DFT results

We ran r²SCAN on niobium on the titanium site (Nb_Ti) in Ti2AlN (P63/mmc, #194) (remark: not checked against measurements) and found that its Nb impurity formation energy, referenced to bulk Nb and bulk Ti is 0.87 eV. We ran r²SCAN on Mn replacing Si at the (101) twin boundary of C54-type TiSi2 (solute density 1.24 per nm², axis labels chosen so that a < b < c) (remark: not checked against measurements) and found that its minimum E_seg with respect to an equivalent bulk TiSi2 site (negative if bound) is -0.79 eV. We ran DD-r2SCAN on a platinum–aluminum defect pair (Pt_Si–Al_Si) in Si (N↑ − N↓ equivalent to 1 μB at q = 0 and 0 μB at q = -1) (remark: the spin is unsure; such values missed their lab check) and found that its Franck–Condon relaxation energy in charge state 0 after a vertical transition from charge state -1 is 0.15 eV, its Huang–Rhys factor in charge state 0, starting from the geometry of charge state -1 is 9.7, its effective phonon frequency ħΩ for charge state 0 in the 0/-1 configuration coordinate diagram is 15 meV, its Franck–Condon relaxation energy in charge state -1 after a vertical transition from charge state 0 is 0.16 eV, its Huang–Rhys factor in charge state -1, starting from the geometry of charge state 0 is 11 and its effective phonon frequency ħΩ for charge state -1 in the 0/-1 configuration coordinate diagram is 15 meV. When the etch reaction GaF3(s) + NH3(g) → GaF2(NH2)(g) + HF(g) of GaF3 in its bulk form (R-3c) is calculated with rev-vdW-DF2//r2SCAN+rVV10 (remark: only r2SCAN+rVV10 has a lab check's verdict), the net reaction energy per atom removed is 2.44 eV. We ran HSE on a Ga vacancy with added 2 H near the interface of Al2SiO5 on GaN(0001) (3.5 Å into the GaN from interface 1, the Ga face, (0001), of GaN against Al2SiO5) (remark: one site in one model) and found that its net spin moment of the cell at charge 0 is 1 μB and its largest atomic Hirshfeld spin population, on N, charge state 0 is 0.73 μB. When an ordered monolayer of the thiol C12H26S (R-SH → RS* + ½ H2, R = dodecyl) on clean (110) facet of RuAl (molecular coverage 3.99 nm⁻², 1 per periodic cell) is calculated with rev-vdW-DF2 (remark: this kind of calculation missed its lab check; r2SCAN+rVV10's magnetism here may be an artefact), the monolayer thickness (top atom of the uncoated surface to top atom of the molecules, excluding H) is 12.9 Å. When the dissociation of adsorbed HCOOH into adsorbed COOH and H on CO-precovered Ir(211) (9.1 CO per nm²) (surface cell area 1.09 nm²) is calculated with r2SCAN+rVV10//rev-vdW-DF2 (remark: the same calculation in rev-vdW-DF2 missed its lab check on clean surfaces' barriers; the clean surface's value is doubtful), the ΔΔE_TS (covered − clean, each vs. gas phase) is 1.14 eV. We ran r2SCAN ΔSCF on r2SCAN+rVV10 geometries on a surface Co atom (bonded to 9 Co, and to 2 C and Ru of the adsorbate; 0.1 Å above the adsorbate-free surface's top heavy atom) beside intact adsorbed tricarbonyl(1,3-cyclohexadiene)ruthenium on clean (0001) surface of cobalt (areal coverage of 1.19 per square nanometer) (remark: its lab check passed, but had no case like this; its calibration, in a metal, may not carry over; about the mean of a spin-split line) and found that its binding energy of the Co 2p3/2 photoemission line (zero at the Fermi level, calibrated using one measured line) is 778.32 eV. We ran HISS on a Ga dangling bond (backed by three N) with Ge in place of the Ga near the interface of SiO2 on the polar faces of Al0.25Ga0.75N (0.6 Å into the Al0.25Ga0.75N from interface 1, the metal face, (0001), of Al0.25Ga0.75N against SiO2) (remark: one site in one model; a metastable level in HSE06; includes a wider rearrangement of the stack; the carrier is trapped on other atoms nearby; the same calculation in HSE06 missed its lab check) and found that its ε(0/-1) − E_VBM, Al0.25Ga0.75N is 4.49 eV. We ran HSE06 ΔSCF on r2SCAN+rVV10 geometries on a surface Zn atom (bonded to 3 O, and to O of the adsorbate; level with the adsorbate-free surface's top heavy atom) beside reacted acetic acid (split into C2H3O2 (on Zn) and H (on O)) on bare wurtzite ZnO(10-10) surface (areal coverage of 0.75 per square nanometer) (remark: its calibration, in a metal, may not carry over; other products may be lower) and found that its EB(Zn 2p3/2) (adsorbate-free surface E_vac = 0, calibrated to one experimental line) is 1026.77 eV. We ran BEEF-vdW on rev-vdW-DF2 geometries on an ordered monolayer of the amine C10H6F17N (R-NH2 → RNH2*, R = 1H,1H,2H,2H-perfluorodecyl) on (111) face of bare platinum (remark: not checked against measurements; a small difference, which magnifies errors) and found that its reaction energy per additional molecule as coverage goes from 2.50 to 3.00 nm⁻² (negative if favourable) is -0.3 eV and its reaction energy per additional molecule as coverage goes from 3.00 to 3.75 nm⁻² (negative if favourable) is -1.6 eV. When an In atom (neighbours O at 2.08, 2.08, 2.10, 2.18 and 2.26 Å; nearest metal Ga at 3.13 Å; 5.1 Å from the defect) at an O vacancy holding one H (charge 0; as H on metal; the missing O was bonded to 3 In and 1 Zn; nearest metals In at 1.9 Å, In at 2.4 Å, Zn at 2.5 Å, In at 2.6 Å and Zn at 3.6 Å) in amorphous In-Ga-Zn oxide (In:Ga:Zn = 4:2:3) is calculated with HSE06 on r2SCAN geometries (remark: not checked against measurements; a learned potential made the glass; it may ionize in a larger cell; this method's Ga and In couplings were 30 to 70% too small in two measured radicals; the isotropic part lacks core polarization; this form is never the stable one in HSE06), the A_iso(¹¹⁵In) is 135 MHz, the A_min(¹¹⁵In) (hyperfine principal value of smallest magnitude) is 131 MHz, the ¹¹⁵In hyperfine interaction along the principal axis of second-strongest coupling is 132 MHz and the largest-magnitude eigenvalue of the In-115 hyperfine matrix is 141 MHz. When a vacancy–magnesium defect pair (V_O–Mg_Si) in α-quartz SiO2 (P3221, #154) (N↑ − N↓ equivalent to 1 μB at q = +1 and 0 μB at q = 0) is calculated with DD-r2SCAN (remark: such values missed their lab check), the Franck–Condon relaxation energy in charge state +1 after a vertical transition from charge state 0 is 1.53 eV, the Huang–Rhys factor in charge state +1, starting from the geometry of charge state 0 is 35, the effective phonon frequency ħΩ for charge state +1 in the +1/0 configuration coordinate diagram is 37 meV, the Franck–Condon relaxation energy in charge state 0 after a vertical transition from charge state +1 is 1.70 eV, the Huang–Rhys factor in charge state 0, starting from the geometry of charge state +1 is 33 and the effective phonon frequency ħΩ for charge state 0 in the +1/0 configuration coordinate diagram is 45 meV. When the removal of one surface atom as NH3(g) on HCl-modified AlN(0001) (8.0 HCl adsorbed per nm², top Al initially 75% OH-capped and 25% H2O-capped) (1.00 nm² surface cell) is calculated with rev-vdW-DF2//r2SCAN+rVV10 (remark: not checked against measurements; a rebuilt layer, which a real surface needn't reach; an upper bound; the polar slab has an unscreened field; the starting surface has a lower form), the energy required for removal at the least strongly held site found, any ligands being taken from the surface is 1.28 eV. When the aqueous equilibrium [Sc(H2O)7]³⁺ + Cl⁻ ⇌ [ScCl(H2O)5]²⁺ + 2 H2O is calculated with ωB97M-V/SMD//B3LYP-D4 with 12 explicit outer waters (remark: this method missed its lab check; the method's mean absolute error on like measurements is 2.5 log units), the log10 of the stability constant at 25 °C is -2.4 and the standard molar Gibbs energy of reaction at 25 °C is 13.7 kJ mol⁻¹. We ran rev-vdW-DF2//r2SCAN+rVV10 on the reaction Zn(C2H5)2(g) → ZnC2H5* + C2H5* (dissociative adsorption; ZnC2H5 goes to the As atom and C2H5 to the Ga atom) at a threefold atom at the trench's edge and the dimer atom that it bears (bare Ga and bare As) on bare GaAs(001)-β2(2×4) (2.55 nm² surface cell) (remark: not checked against measurements) and found that its energy of adsorption before reaction, with negative values for bound states is -0.78 eV and its reaction energy from separated reactants to product is -1.31 eV. We ran r2SCAN+rVV10 on a single Ni adatom on Fe(100) (remark: this method missed its lab check on metal adatoms) and found that its adatom binding energy relative to the free atom (negative = bound) is -4.436 eV. When interstitial tungsten diffusion in Mo3Si (Pm-3n, #223) is calculated with optB86b-vdW on r2SCAN geometries (remark: not checked against measurements), the migration energy for three-dimensional diffusion is 1.53 eV, the highest saddle-point energy along the W diffusion path relative to bulk W is 8.87 eV, the energy cost of the true interstitial over the most stable form, where it replaces a host atom on its site is 0.81 eV and the migration barrier for purely interstitial diffusion, without occupying a host lattice site is 1.05 eV. When an O atom (in C6O5W; bonded to C; 5.1 Å above the adsorbate-free surface's top heavy atom; one of 2 alike) of reacted W(CO)6 (split into C6O5W (on Ga and N) and O (on Ga)) on bare GaN(10-10) (coverage 1.01 per nm²) is calculated with r2SCAN+rVV10 (remark: other products may be lower), the O–C bond length is 1.14 Å. When one N2 molecule in Si30B8O72 glass (a borosilicate with cation ratio B:Si = 4:15) (at one cell's bottleneck, in a ring of 9 Si, 1 B and 10 O atoms, centred 1.98 Å from the nearest atom of the undisturbed glass, closest contact N to B 2.50 Å) is calculated with r2SCAN+rVV10 (remark: the glass is a bond-switching model), the jump length across the barrier is 4.1 Å, the maximum host-atom displacement between the endpoints of the migration step is 0.7 Å, the hopping barrier for that one jump from its shallower minimum, using coarser settings is 0.01 eV and the ETS − E(deeper site) for that single hop at coarser settings is 0.99 eV. We ran r²SCAN on an In atom (bonded to 6 O; 2.86 Å from the defect) at interstitial H (charge +1; as a hydroxyl; nearest metals Zn at 2.4 Å, In at 2.6 Å, In at 2.8 Å, In at 2.9 Å and In at 3.0 Å) in a-InZnO (In:Zn = 2:1) (remark: such values missed their lab check, which had only other elements; a learned potential made the glass; the structure isn't a minimum in HSE06) and found that its ¹¹⁵In quadrupole coupling C_Q (eQV_zz/h) is -182 MHz and its ηQ is 0.53. We ran LAK on r2SCAN geometries on 4H-SiC (P63mc) doped with zinc to 3.0×10²¹ cm⁻³ (6.25% of the silicon sites) (dopants: neutral and periodic, site: hexagonal, neighbors: 4 C, lattice: undoped r2SCAN, site symmetry: 3m, SOC: off) (remark: not checked against measurements; another form is close in energy, and other methods may prefer it; its carriers are neither clearly free nor bound; the valence band edge is ill-defined) and found that its calculated second-lowest minority-spin in-gap impurity band, mean energy above the VBM is 0.54 eV, its calculated E_bottom of the second-lowest minority-spin in-gap impurity band measured from the VBM is 0.03 eV, its calculated top edge of the second-lowest spin-minority impurity band in the band gap relative to the valence band maximum is 0.92 eV, its occupation of the second minority-spin in-gap impurity band counted up from the lowest is 6 %, its zinc fraction of the 2nd-lowest minority-spin impurity band in the gap is 20 % and its neighbor-atom character around Zn of the second-lowest in-gap impurity band in the minority-spin channel is 57 %. When an O atom (neighbours Ga at 1.96 Å (which has 4 O), Zn at 2.02 Å (4 O), Ga at 2.07 Å (4 O), Zn at 2.10 Å (4 O); 2.48 Å from the defect) at an O vacancy (charge +2; the missing O was bonded to 1 Ga and 3 Zn; nearest metals Ga at 2.1 Å, Zn at 2.3 Å, Zn at 2.4 Å, Zn at 2.5 Å and Zn at 3.2 Å) in a-GaZnO (Ga:Zn = 1:2) (spectrum broadened by 1 eV, photon energies calibrated using the experimental ZnO peak) is calculated with r2SCAN with a full core hole (remark: not checked against measurements; a learned potential made the glass), the σ_peak (O K-edge absorption, 1st of 3 peaks) is 1.17 Mb, the X-ray absorption cross-section σ at the 2nd of 3 O K-edge peaks is 1.03 Mb and the O K-edge XANES intensity at the top of peak 3 of 3 (as a cross section) is 0.46 Mb. We ran r2SCAN+rVV10 on the clean ZrN(100) surface after uptake of 2.4 I atoms/nm² (0.84 nm² surface cell) (remark: from a provisional projection) and found that its ICOHP(I-Zr), mean for added I bonded to 2 Zr is -1.94 eV and its avg. I-Zr bond order from ICOBI, added I on 2 Zr is 0.41. When gaseous Ru(CO)3(NCMe) (name: (acetonitrile)tricarbonylruthenium) is calculated with PBE0-D3(BJ)//ωB97X-D3(BJ) (remark: not checked against measurements; the ion may have a lower form), the adiabatic electron affinity EA_ad (anion undergoes rearrangement) is 1.14 eV. When gaseous YCl2(py) (name: dichloro(pyridine)yttrium) is calculated with ωB97M-V//ωB97X-D3(BJ) (remark: not checked against measurements), the EA_adiab is 1.99 eV. When a gallium–fluorine defect pair (Ga_Al–F_O) in sapphire (Al2O3) (most stable geometry for each charge state) is calculated with HSE (remark: its two charges lie on unlike sites or axes; not checked against measurements), the (+1/-1) transition level above the valence band is 6.58 eV, the pressure coefficient of the (+1/-1) charge transition level with respect to the valence band edge is 31 meV/GPa and the d(EC − ET)/dp, +1/-1 level is 20 meV/GPa. When gaseous TeCl(NiPr2)⁻ (doublet, anion of: chloro(diisopropylamido)tellurium) is calculated with ωB97X-D3(BJ), the distance between the tellurium and chlorine atoms is 2.823 Å, the distance between the tellurium and nitrogen atoms is 2.060 Å and the angle between the Te–Cl and Te–N bonds is 178 deg. When a free-standing wurtzite (P6_3mc) GaN(10-10) slab with 6 cation layers (bare 2×1 supercell of 33 Å² with 1 In substituting for Ga, dopants in cation layer 2 from the surface) is calculated with r2SCAN+rVV10 (remark: not checked against measurements; the k-mesh can miss a band edge), the ionization energy of the surface near the dopants is 5.74 eV, the ionization energy at the surface far from the dopants is 5.91 eV, the surface electron affinity on the side of the slab closer to the dopants is 3.92 eV, the electron affinity Eea of the film face away from the dopants is 4.10 eV and the calculated band-gap energy (counting any surface states) is 1.8 eV. We ran ωB97M-V/SMD//B3LYP-D4 on H3PO4 attack on the Hf-O bond of the cluster Hf(OH)3-OZr(OH)3 representing doped or mixed HfO2, aqueous phase (3 additional explicit water molecules, 1 M etchant, pathway in which the metal first binds the incoming group) (remark: this method missed its lab check; a structure keeps a stray imaginary mode; includes the metal's uptake of water; the metal may hold too few waters; forms with a further bridge, which can be much lower, were left out) and found that its electronic energy of TS2 (H transfer) relative to the separated reactants is -192.7 kJ mol⁻¹. When R3m-structured InGaZnO4 with 4.9×10²⁰ Sb atoms per cubic centimeter in place of 4% of its Zn atoms (crystal with separate Ga and Zn layers, neutral dopants in a periodic supercell, undoped r2SCAN lattice parameters, Cs site symmetry, without SOC) is calculated with LAK on r2SCAN geometries (remark: not checked against measurements), the energy of the lowest split conduction-band-edge level in the doped crystal relative to the undoped edge is -0.841 eV, the fraction of conduction-band-edge spectral weight in the lowest of the split levels is 27 %, the shift of the second-lowest split CBM level upon doping is 0.242 eV and the spectral weight carried by the second-lowest level arising from the conduction-band-edge splitting is 73 %. When the formation of SiF3(OC(O)(CH3)) and SiH3(NHSiH3) from SiF3(N(SiH3)2) and CH3COOH in water (pure water as a continuum only, non-dissociated solutes at 1 mol/L) is calculated with ωB97M-V/SMD//B3LYP-D4 (remark: checked against only a few measurements), the ΔG at 25 °C is 1.6 kJ mol⁻¹ and the electronic reaction energy ΔE is 6.4 kJ mol⁻¹.